Simulation summary

crystal  theory  result
O/Re(0001) at +3% strain  the mean of r2SCAN and BEEF-vdW  differential O adsorption energy from 1/2 to 1 ML -3.12 eV; ΔE for exchanging the top two layers in the presence of oxygen 0.00 eV atom⁻¹
atomic oxygen on the Tc monolayer supported on Re(0001) at a strain of +8%  the mean of r2SCAN and BEEF-vdW  differential O adsorption energy from 1/2 to 1 ML -3.06 eV; ΔE for exchanging the top two layers in the presence of oxygen 0.27 eV atom⁻¹
O/Zr(0001) at +0.7% strain  BEEF-vdW (Quantum ESPRESSO, free layers: 3, k points: 12, layers: 7)  differential O adsorption energy from 1/2 to 1 ML -5.11 eV
oxygen on Os(0001) at +0.5% strain  BEEF-vdW (Quantum ESPRESSO, free layers: 2, k points: 12, layers: 4)  differential O adsorption energy from 1/2 to 1 ML -1.49 eV
atomic oxygen on the Pt monolayer supported on Os(0001) at a strain of +4%  r2SCAN (our DFT code, four layers)  differential O adsorption energy from 1/2 to 1 ML 0.44 eV
O/Ta(1 ML)/Rh/Ta(110) system subjected to -2% strain  the mean of r2SCAN and BEEF-vdW  differential O adsorption energy from 1/2 to 1 ML -4.01 eV; ΔE for exchanging the top two layers in the presence of oxygen 1.1 eV atom⁻¹
O/W(1 ML)/Mo/W(110) system subjected to +1% strain  RPA (VASP, free layers: 3, layers: 6)  differential O adsorption energy from 1/2 to 1 ML -3.62 eV
oxygen on a monolayer of Pd on Pt(111) at -0.8% strain  the mean of r2SCAN and BEEF-vdW  differential O adsorption energy from 1/2 to 1 ML 0.72 eV; ΔE for exchanging the top two layers in the presence of oxygen 0.035 eV atom⁻¹